Simulation summary

compound	space group	method	result
orthorhombic Ga2AuAgSr	Imm2	r2SCAN meta-GGA	mean Bader charge on strontium atoms 1.44 e; mean Bader charge on silver atoms -0.32 e; mean Bader charge on gold atoms -1.02 e; mean Bader charge on gallium atoms -0.05 e
tetragonal TiU3K4O12	I4/mmm	r2SCAN+U	number of 3d electrons per titanium atom in filled states 1.9; occupied Ti 3d band center relative to the valence band maximum -3.19 eV; number of 2p electrons per oxygen atom in filled states 4.7; occupied O 2p band center relative to the valence band maximum -2.84 eV
tetragonal GaAuZr4	P4/mcc	r2SCAN meta-GGA	Zr 4d partial density of states at the Fermi level per eV per Zr atom 1.32; Au 5d partial density of states at the Fermi level per eV per Au atom 0.12; Ga 4s partial density of states at the Fermi level per eV per Ga atom 0.053; Ga 4p partial density of states at the Fermi level per eV per Ga atom 0.37
hexagonal NbNi2Sb	P63/mmc	r2SCAN meta-GGA	mean Bader charge on nickel atoms -0.53 e; mean Bader charge on niobium atoms 1.23 e; mean Bader charge on antimony atoms -0.17 e
orthorhombic AuFr	Cmcm	r2SCAN meta-GGA	mean Bader charge on francium atoms 0.74 e; mean Bader charge on gold atoms -0.74 e
triclinic Ca5Ge3O11	P-1	r2SCAN meta-GGA	bulk modulus 81 GPa
monoclinic Ni3Y2Ge2	C2/m	r2SCAN meta-GGA	Y 4d partial density of states at the Fermi level per eV per Y atom 0.56; Ni 3d partial density of states at the Fermi level per eV per Ni atom 0.50; Ge 4s partial density of states at the Fermi level per eV per Ge atom 0.018; Ge 4p partial density of states at the Fermi level per eV per Ge atom 0.36
orthorhombic SnLa4SbN	Cmcm	r2SCAN+rVV10	closest La–N contact distance 2.48 Å; closest La–Sb contact distance 3.27 Å; closest La–Sn contact distance 3.36 Å
cubic AlZnYLa	F-43m	r2SCAN meta-GGA	density of electronic states at εF 0.68 per eV per atom
hexagonal EuRb3Si2O7	P63/mmc	HSE06 hybrid DFT	calculated bandgap 3.2 eV
triclinic Mn4O7F	P1	r2SCAN+U	closest Mn–O contact distance 1.82 Å; closest Mn–F contact distance 1.96 Å
A15 PtNb3	-	r2SCAN meta-GGA	mean Bader charge on niobium atoms 0.70 e; mean Bader charge on platinum atoms -2.11 e
tetragonal AlAgGeTe4	I-4	r2SCAN+rVV10 shifted to the HSE06 gap	calculated absorption edge offset above Eg 0.68 eV; direct absorption edge (α = 10 μm⁻¹) 1.95 eV; α_direct at λ = 589 nm 28 per μm; theoretical maximum power conversion efficiency of a 0.5 μm thick solar cell from direct absorption 14.7 %
tetragonal GaNi2Y5	I4/mcm	r2SCAN meta-GGA	elastic stiffness C11 80.8 GPa; elastic stiffness C12 63.2 GPa; elastic stiffness C13 48.4 GPa; elastic stiffness C33 81.1 GPa; elastic stiffness C44 23.2 GPa; elastic stiffness C66 21.7 GPa
orthorhombic W2VNb	Immm	r2SCAN meta-GGA	density of electronic states at εF 0.79 per eV per atom
monoclinic C9H14N2O6	P21	r2SCAN+rVV10	number of 2p electrons per nitrogen atom in filled states 3.3; occupied N 2p band center relative to the valence band maximum -6.02 eV